DFT results

Task: estimate the r2SCAN+rVV10 result for NaMn(SCN)₃·3H₂O [P-3].
Answer: highest phonon frequency ω$_{max}$ 3709 cm^-1, highest zone-centre LO frequency 3709 cm^-1, mean phonon frequency 790 cm^-1, T$_{D}$ derived from the average phonon frequency 1516 K, max. phononic bandgap width 1401 cm^-1 and zero-point energy (ZPE) 147.0 meV atom⁻¹

Task: estimate the r2SCAN result for EuBi$_{2}$S$_{4}$ [Pnma] (remark: may be too low, without LO-TO splitting).
Answer: highest phonon frequency ω$_{max}$ 293 cm^-1

Task: estimate the r2SCAN+rVV10 result for HfNI [R$\bar{3}$m].
Answer: highest phonon frequency ω$_{max}$ 673 cm^-1, highest zone-centre LO frequency 664 cm^-1, mean phonon frequency 263 cm^-1, T$_{D}$ derived from the average phonon frequency 504 K, max. phononic bandgap width 154 cm^-1 and zero-point energy (ZPE) 48.9 meV atom⁻¹

Task: estimate the r2SCAN+U result for Ba$_{2}$Ni$_{7}$F$_{18}$ [P$\bar{1}$].
Answer: highest phonon frequency ω$_{max}$ 546 cm^-1, highest zone-centre LO frequency 546 cm^-1, mean phonon frequency 270 cm^-1, T$_{D}$ derived from the average phonon frequency 517 K, max. phononic bandgap width 0 cm^-1 and zero-point energy (ZPE) 50.1 meV atom⁻¹

Task: estimate the r2SCAN+rVV10 result for Sb$_{2}$Te$_{3}$ [P$\bar{3}$m1].
Answer: highest phonon frequency ω$_{max}$ 176 cm^-1, mean phonon frequency 90 cm^-1, T$_{D}$ derived from the average phonon frequency 172 K, max. phononic bandgap width 0 cm^-1, zero-point energy (ZPE) 16.7 meV atom⁻¹ and specific heat at constant volume at 298 K 0.196 J/g·K
As measured, Sb2Te3 (R-3m) has a Debye temperature of 160 K (approximate value).

Task: estimate the r2SCAN result for La$_{2}$ScAlO$_{6}$ [P2$_{1}$/c].
Answer: highest phonon frequency ω$_{max}$ 720 cm^-1, mean phonon frequency 343 cm^-1, T$_{D}$ derived from the average phonon frequency 658 K, max. phononic bandgap width 30 cm^-1, zero-point energy (ZPE) 63.8 meV atom⁻¹ and specific heat at constant volume at 298 K 0.436 J/g·K

Q: What does r2SCAN+U give for MnPt$_{3}$O$_{6}$ [Cmmm]?
A: The highest phonon frequency ω$_{max}$ is 752 cm^-1, the mean phonon frequency is 385 cm^-1, the T$_{D}$ derived from the average phonon frequency is 739 K, the max. phononic bandgap width is 19 cm^-1, the zero-point energy (ZPE) is 71.7 meV atom⁻¹ and the specific heat at constant volume at 298 K is 0.249 J/g·K.

Task: estimate the r2SCAN result for La$_{3}$NiPd$_{2}$Sn$_{3}$ [P$\bar{6}$2m].
Answer: highest phonon frequency ω$_{max}$ 189 cm^-1, mean phonon frequency 107 cm^-1, T$_{D}$ derived from the average phonon frequency 206 K, max. phononic bandgap width 19 cm^-1, zero-point energy (ZPE) 20.0 meV atom⁻¹ and specific heat at constant volume at 298 K 0.210 J/g·K

Q: What does r2SCAN give for K$_{4}$Na$_{2}$TeO$_{6}$ [P2$_{1}$/c]?
A: The highest phonon frequency ω$_{max}$ is 629 cm^-1, the highest zone-centre LO frequency is 629 cm^-1, the mean phonon frequency is 274 cm^-1, the T$_{D}$ derived from the average phonon frequency is 525 K, the max. phononic bandgap width is 12 cm^-1 and the zero-point energy (ZPE) is 50.9 meV atom⁻¹.

Task: estimate the r2SCAN result for SrCu$_{2}$(TeO$_{3}$)$_{2}$Cl$_{2}$ [P2$_{1}$].
Answer: highest phonon frequency ω$_{max}$ 757 cm^-1, highest zone-centre LO frequency 757 cm^-1, mean phonon frequency 288 cm^-1, T$_{D}$ derived from the average phonon frequency 553 K, max. phononic bandgap width 55 cm^-1 and zero-point energy (ZPE) 53.6 meV atom⁻¹

Task: estimate the r2SCAN result for stannite Cu$_{2}$CdGeS$_{4}$.
Answer: highest phonon frequency ω$_{max}$ 393 cm^-1, highest zone-centre LO frequency 388 cm^-1, mean phonon frequency 200 cm^-1, T$_{D}$ derived from the average phonon frequency 383 K, max. phononic bandgap width 75 cm^-1 and zero-point energy (ZPE) 37.2 meV atom⁻¹

Task: estimate the r2SCAN+rVV10 result for PbF$_{4}$ [I4/mmm].
Answer: highest phonon frequency ω$_{max}$ 635 cm^-1, highest zone-centre LO frequency 635 cm^-1, mean phonon frequency 241 cm^-1, T$_{D}$ derived from the average phonon frequency 463 K, max. phononic bandgap width 193 cm^-1 and zero-point energy (ZPE) 44.9 meV atom⁻¹